DFT results

compound & space group & case & functional & remark & result \\
\hline
Mg2La3Al7 & R-3m & neutral vacant Mg site (Va_Mg), vs. pure elements, 48 atoms/cell & hybrid DFT (HSE06) & doubtful: it includes the strain energy of another functional's geometry & E_f 0.71 eV \\
MoNi5 & F-43m & - & hybrid DFT (HSE06) & - & average DOS within approximately ±0.4 eV of the Fermi level 0.629 states/eV per atom \\
Ca2AgGa3Ge4 & C222 & Sn substituting for Ga (4-fold site), 1 in 9 & BEEF-vdW & - & average DOS within approximately ±0.4 eV of the Fermi level 0.318 states/eV per atom \\
WMo2Si6 & Fmmm & (010) surface, 7.8 Å film & hybrid DFT (HSE06) & - & average DOS within approximately ±0.2 eV of the Fermi level 0.255 states/eV per atom \\
L12 PdCu3 & - & Lu on the Pd site (Lu_Pd), substitution level 1/8 & DFT (r2SCAN) & - & lattice constant a 3.702 Å; average bond length at the dopant site (12 nearest neighbors) 2.689 Å; per-atom volume change ΔV/V_0 2.416 % \\
Ta9Re2Si16 & P1 & two solute atoms near each other & DFT (r2SCAN) & - & average DOS within approximately ±0.4 eV of the Fermi level 0.322 states/eV per atom; defect–defect interaction energy (negative if attractive) -1.359 eV \\
Sc4As3Te & P6_3/mmc & - & DFT (LDA) & - & average DOS within approximately ±0.4 eV of the Fermi level 0.326 states/eV per atom \\
Co3CuAl4 & P2/m & - & MACE-MPA-0 (machine-learned potential) & without LO-TO splitting & ω_max(Γ) 362 1/cm \\
LiSrAs & Pnma & - & PET-OMAD-S (machine-learned potential) & - & formation energy per atom -1.05 eV atom⁻¹ \\
LaAuAl3Ga3 & P4mm & - & r²SCAN-L & doubtful: it includes the strain energy of another functional's geometry & E_mix (ref. LaAuGa6 and LaAuAl6, both P4/mmm) -24.41 meV/atom \\
Ba2Rh3IrSn4 & P-4m2 & Sb on the Sn site (Sb_Sn) (site 2 of 3), substitution level 1/16 & DFT-PBEsol & - & average DOS within approximately ±0.4 eV of the Fermi level 0.613 states/eV per atom \\
Pd6S & P-31c & neutral Pd interstitial (Pd_i), supercell of 42 atoms & DFT-PBEsol & - & average DOS within approximately ±0.4 eV of the Fermi level 0.694 states/eV per atom \\
KSbSSe & Cm & - & DFT-PBEsol & - & ρ_calc 4.165 g/cm³; nearest-neighbor distance averaged over all atoms 2.821 Å; lattice constant a 14.27 Å; lattice parameter b 8.158 Å; unit-cell parameter c 8.851 Å; interaxial angle β in the conventional cell 122.7 ° \\
Ru2Ni & Cmcm & - & PBEsol+DMFT & - & computed energy band gap 0.00 eV \\
La2Pd4Ge3As & P4mm & - & BEEF-vdW & - & average DOS within approximately ±0.4 eV of the Fermi level 0.527 states/eV per atom \\
SnHgS2 & P-3m1 & (11-20) surface plane, thickness t = 5.4 Å & rev-vdW-DF2 & - & ionization energy 5.63 eV \\